Relaxed structures from a DFT study of MoO(OH)Br2 adsorbed on Si-terminated Mo5Si3(110)

They can include metastable forms and reference structures, such as a clean host or a free molecule. Learned potentials proposed many of the starting structures, and made any amorphous part.

A slab (Br2HMo31O2Si24), relaxed in rev-vdW-DF2 with the first 21 atoms held:
60
Lattice="10.0396 0 0 -0.743 10.012 0 0 0 22.5" pbc="T T F"
Si 9.141 0.834 6
Si 7.344 2.503 6
Si 5.547 4.172 6
Si 3.75 5.84 6
Si 1.953 7.509 6
Si 0.156 9.178 6
Mo 6.842 0.161 7.01
Mo 1.4 1.508 7.01
Mo 3.248 3.498 7.01
Mo 7.846 4.845 7.01
Mo -0.346 6.835 7.01
Mo 4.251 8.183 7.01
Si 4.121 0.834 7.129
Si 0.527 4.172 7.129
Si 6.973 7.509 7.129
Mo 8.93 2.409 8.058
Mo 5.758 2.597 8.058
Mo 5.335 5.746 8.058
Mo 2.164 5.935 8.058
Mo 1.741 9.083 8.058
Mo 8.61 9.272 8.058
Si 0.783 0.835 9.406
Si 7.467 0.831 9.403
Mo 3.22 1.69 9.376
Mo 1.406 3.358 9.437
Si 3.868 4.185 9.378
Si 7.218 4.169 9.372
Mo -0.361 5.002 9.412
Mo 7.85 6.694 9.422
Si 0.288 7.501 9.374
Si 3.634 7.515 9.396
Mo 6.088 8.346 9.448
Mo 5.002 0.02 9.462
Mo 8.944 2.398 10.726
Mo 5.344 5.763 10.723
Mo 1.742 9.074 10.715
Mo 5.752 2.615 10.768
Mo 2.208 5.918 10.756
Mo 8.593 9.274 10.756
Si 3.999 1.002 11.656
Mo 7.861 4.861 11.716
Mo -0.343 6.833 11.729
Mo 3.238 3.558 11.814
Si 0.477 4.232 11.778
Si 7.022 7.472 11.81
Mo 4.282 8.155 11.846
Mo 6.835 0.196 11.86
Mo 1.39 1.575 11.881
Si 9.113 0.888 12.781
Si 7.348 2.558 12.774
Si 5.588 4.223 12.789
Si 3.812 5.864 12.843
Si 1.909 7.44 12.808
Si 0.128 9.12 12.815
O 4.673 9.566 13.19
Mo 2.565 9.685 13.591
Br 2.464 2.43 14.132
O 0.475 9.478 14.492
H 0.532 8.73 15.123
Br 3.276 9.171 15.924

A slab (Br2HMo31O2Si24), relaxed in rev-vdW-DF2 with the first 21 atoms held:
60
Lattice="10.0396 0 0 -0.743 10.012 0 0 0 22.5" pbc="T T F"
Si 9.141 0.834 6
Si 7.344 2.503 6
Si 5.547 4.172 6
Si 3.75 5.84 6
Si 1.953 7.509 6
Si 0.156 9.178 6
Mo 6.842 0.161 7.01
Mo 1.4 1.508 7.01
Mo 3.248 3.498 7.01
Mo 7.846 4.845 7.01
Mo -0.346 6.835 7.01
Mo 4.251 8.183 7.01
Si 4.121 0.834 7.129
Si 0.527 4.172 7.129
Si 6.973 7.509 7.129
Mo 8.93 2.409 8.058
Mo 5.758 2.597 8.058
Mo 5.335 5.746 8.058
Mo 2.164 5.935 8.058
Mo 1.741 9.083 8.058
Mo 8.61 9.272 8.058
Mo 5 0.008 9.399
Si 0.773 0.822 9.383
Si 7.471 0.832 9.372
Mo 3.224 1.657 9.433
Mo 1.41 3.331 9.431
Si 3.858 4.182 9.397
Si 7.218 4.161 9.375
Mo -0.368 4.994 9.448
Mo 7.854 6.671 9.438
Si 0.285 7.49 9.407
Si 3.619 7.504 9.371
Mo 6.085 8.325 9.408
Mo 5.722 2.592 10.713
Mo 2.173 5.952 10.742
Mo 8.616 9.225 10.727
Mo 8.935 2.4 10.759
Mo 5.374 5.724 10.768
Mo 1.704 9.108 10.763
Mo 6.835 0.156 11.706
Mo 4.253 8.212 11.702
Si 4.164 0.777 11.774
Mo 1.393 1.481 11.821
Mo 3.225 3.417 11.825
Si 0.544 4.148 11.754
Mo 7.828 4.829 11.796
Si 6.911 7.557 11.783
Mo -0.392 6.813 11.884
Si 9.095 0.794 12.775
Si 7.311 2.458 12.766
Si 5.538 4.077 12.775
Si 3.864 5.958 12.83
Si 2.011 7.605 12.83
Si 0.096 9.168 12.821
Mo 1.496 5.396 13.763
Br 2.261 2.524 14.121
Br 8.838 5.676 14.097
O 3.456 5.573 14.377
O 1.22 5.582 15.664
H 2.07 5.795 16.101

A slab (Br2HMo31O2Si24), relaxed in rev-vdW-DF2 with the first 21 atoms held:
60
Lattice="10.0396 0 0 -0.743 10.012 0 0 0 22.5" pbc="T T F"
Si 9.141 0.834 6
Si 7.344 2.503 6
Si 5.547 4.172 6
Si 3.75 5.84 6
Si 1.953 7.509 6
Si 0.156 9.178 6
Mo 6.842 0.161 7.01
Mo 1.4 1.508 7.01
Mo 3.248 3.498 7.01
Mo 7.846 4.845 7.01
Mo -0.346 6.835 7.01
Mo 4.251 8.183 7.01
Si 4.121 0.834 7.129
Si 0.527 4.172 7.129
Si 6.973 7.509 7.129
Mo 8.93 2.409 8.058
Mo 5.758 2.597 8.058
Mo 5.335 5.746 8.058
Mo 2.164 5.935 8.058
Mo 1.741 9.083 8.058
Mo 8.61 9.272 8.058
Si 0.765 0.83 9.377
Si 7.48 0.816 9.398
Mo 3.235 1.647 9.418
Mo 1.407 3.342 9.408
Si 3.872 4.17 9.374
Si 7.222 4.159 9.379
Mo -0.361 4.993 9.438
Mo 7.865 6.662 9.405
Si 0.27 7.523 9.4
Si 3.625 7.5 9.389
Mo 6.081 8.333 9.441
Mo 4.26 10.008 9.443
Mo 5.762 2.554 10.719
Mo 2.131 5.938 10.73
Mo 8.883 2.433 10.762
Mo 5.337 5.73 10.76
Mo 1.783 9.063 10.773
Mo 8.635 9.29 10.759
Mo 1.397 1.516 11.72
Mo 3.241 3.493 11.715
Si 7.041 7.428 11.687
Mo 6.771 0.144 11.844
Si 4.062 0.883 11.813
Si 0.575 4.104 11.786
Mo 7.838 4.796 11.815
Mo -0.355 6.734 11.819
Mo 4.263 8.191 11.821
Si 9.177 0.941 12.814
Si 7.263 2.477 12.834
Si 5.497 4.125 12.776
Si 3.732 5.806 12.762
Si 1.962 7.446 12.791
Si 0.222 9.276 12.856
O 5.518 8.896 13.487
Mo 7.802 8.764 13.661
Br 8.638 5.88 14.11
O -0.351 8.833 14.347
H 5.194 9.298 14.329
Br 7.023 9.51 15.936

A slab (Br2HMo31O2Si24), relaxed in rev-vdW-DF2 with the first 21 atoms held:
60
Lattice="10.0396 0 0 -0.743 10.012 0 0 0 22.5" pbc="T T F"
Si 9.141 0.834 6
Si 7.344 2.503 6
Si 5.547 4.172 6
Si 3.75 5.84 6
Si 1.953 7.509 6
Si 0.156 9.178 6
Mo 6.842 0.161 7.01
Mo 1.4 1.508 7.01
Mo 3.248 3.498 7.01
Mo 7.846 4.845 7.01
Mo -0.346 6.835 7.01
Mo 4.251 8.183 7.01
Si 4.121 0.834 7.129
Si 0.527 4.172 7.129
Si 6.973 7.509 7.129
Mo 8.93 2.409 8.058
Mo 5.758 2.597 8.058
Mo 5.335 5.746 8.058
Mo 2.164 5.935 8.058
Mo 1.741 9.083 8.058
Mo 8.61 9.272 8.058
Mo 5.018 0.028 9.412
Si 0.748 0.854 9.432
Si 7.505 0.851 9.383
Mo 3.228 1.654 9.438
Mo 1.408 3.333 9.426
Si 7.243 4.15 9.41
Si 3.863 4.174 9.386
Mo 9.666 5.005 9.402
Mo 7.861 6.686 9.442
Si 0.269 7.521 9.38
Si 3.647 7.533 9.36
Mo 6.095 8.336 9.401
Mo 5.697 2.622 10.741
Mo 5.376 5.745 10.729
Mo 2.211 5.988 10.711
Mo 1.75 9.103 10.714
Mo 8.628 9.239 10.792
Mo 8.928 2.434 10.864
Si 0.594 4.326 11.629
Mo 6.795 0.138 11.687
Mo 4.263 8.188 11.72
Si 4.147 0.797 11.793
Mo 3.211 3.48 11.806
Mo 7.838 4.938 11.828
Mo -0.347 6.845 11.813
Si 6.92 7.568 11.795
Mo 1.405 1.456 11.932
Si 5.529 4.212 12.796
Si 3.781 5.856 12.759
Si 2.006 7.516 12.768
Si 0.279 9.14 12.786
Si 7.141 2.346 12.882
Si 9.04 0.557 12.964
Mo 9.618 3.02 13.377
Br 8.932 5.652 14.122
Br 2.075 2.641 14.203
O 7.898 2.674 14.348
O 8.106 9.951 14.522
H 8.342 0.553 15.089
